First-principles data

LiIrBiAsO6 (space group R3) / r2SCAN+rVV10 / m_e* 1.08 m0
Ti6MoWCo4 (space group I4/mmm) / HISS / mean atomic volume 13.7 A^3/atom
MgSiP2O8 (space group C2/m) / WC / directionally averaged hole effective mass (harmonic mean) 1.711 m0
Sn3Si2C3 (space group Fmm2) / HSE06 hybrid DFT / density of electronic states g(E) within roughly 0.2 eV on either side of the Fermi level 0.325 states/eV per atom
Sc2O2Te (space group P-3m1) / r2SCAN meta-GGA / mass density 5.184 g cm⁻³ / average nearest-neighbor distance 2.293 Å / lattice parameter a 3.669 Å / c-axis lattice parameter 6.858 Å / Te-site bond length averaged over the 6 nearest neighbours 3.008 Å
InSBr (space group P3m1) / r2SCAN+rVV10 / calculated lowest direct bandgap 2.721 eV
K2NaBi (space group P6_3/mmc), -1% biaxial strain in the (0001) plane / r2SCAN+D3(BJ)-ATM / calculated lowest direct bandgap 0.437 eV
RbVBr6 (space group C2/m) / DFT (PBEsol) / mean atomic volume 32.3 A^3/atom
LaZrCu2Sb2 (space group P-3m1) / DFT (PBEsol) / bulk modulus K 99 GPa
CN2OS2 (space group P2_12_12_1), at 4 GPa / PBEsol+D3 / calculated lowest direct bandgap 1.851 eV
LaLuY2O6 (space group Pm), +1% uniaxial strain along [100] / HSE06 hybrid DFT / calculated lowest direct bandgap 5.518 eV
Cs2Rb2AuIBr2 (space group Cmmm) / r2SCAN meta-GGA (remark: doubtful: two programs disagree under PBEsol) / directionally averaged hole effective mass (harmonic mean) 1.802 m0
SiCl4 (space group I-43m) / r2SCAN+D3(BJ) / softest optical mode frequency at q = 0 (negative if unstable) 45.34 1/cm
W2N (space group R-3m), at 8 GPa / HSE06 hybrid DFT / density of electronic states g(E) within roughly 0.2 eV on either side of the Fermi level 0.420 states/eV per atom / average electron speed at the Fermi level 4.864 10⁵ m/s
Cu3Au-type MnPt3, +2% biaxial strain in the (111) plane, other dimensions held / SCAN / density of electronic states g(E) within roughly 0.2 eV on either side of the Fermi level 0.667 states/eV per atom / average electron speed at the Fermi level 4.831 10⁵ m/s / electron spin polarization in an energy window around E_F 29.34 % / largest atomic spin magnetic moment 4.069 μB / energy relative to the unstrained structure 19.10 meV atom⁻¹ / average in-plane normal stress (+ tensile, − compressive) 10.29 GPa [experiment: unstrained MnPt3 (Cu3Au type, Pm-3m): ordered moment 3.64 μB (for Mn)]
GeSi2 (space group Imma), at 4 GPa / GFN1-xTB (tight binding) / mean atomic volume 21.7 A^3/atom